Compound; Symmetry; Case; observed; Theory; Remark; Result
cubic AlMn; #221; uniaxially strained by +1.5% along [111], zero transverse strain; unstrained AlMn (τ, P4/mmm): ordered moment 1.94 μB (for Mn); PBEsol+SOC; -; "N(E) within ~0.2 eV of EF 1.058 states/eV per atom; maximum site-projected spin moment 1.860 μ_B; maximum absolute local orbital moment 0.040 μ_B"
orthorhombic AuCuIn4Sr2; #38; -; -; DFT-r2SCAN; doubtful; N(E) within ~0.2 eV of EF 0.392 states/eV per atom
CrAu5; Cmmm; -2.4% uniaxial strain along [010]; -; DFT-PBEsol; -; "N(E) within ~0.2 eV of EF 0.430 states/eV per atom; near-EF spin polarization 3.59 %; maximum site-projected spin moment 3.362 μ_B; E_strain 1.324 meV per atom; uniaxial tensile stress (negative in compression) -1.112 GPa"
Mn2CuSi; F-43m; -; -; DFT-HSE06; doubtful; "N(E) within ~0.2 eV of EF 0.204 states/eV per atom; near-EF spin polarization 14.84 %; maximum site-projected spin moment 3.837 μ_B"